First-principles data

Formula; Space group; Method; Volume [Å³ per atom]
Fe3AlSi2; P4/mmm, #123; DFT (r2SCAN); 11
AgWO4; P-1; DFT (r2SCAN); 13
CaMnTeO6; P312, #149; r2SCAN+U; 12
Rb2Zr6O6N3; P63/mcm; DFT (r2SCAN); 15